First-principles data

Task: estimate the r2SCAN+rVV10 result for a bilayer of boron phosphide on WSSe (S-W-Se from the bottom) midway between AbA Bc and AbA Ca stacking (sites lettered from the bottom, anions in capitals, strained to a common lattice) (remark: not checked against measurements).
Answer: energy relative to AbA Bc stacking 26.47 meV per unit cell, interlayer spacing between the facing atomic planes 3.648 Å and electrostatic potential step (vacuum above minus below) 796.2 mV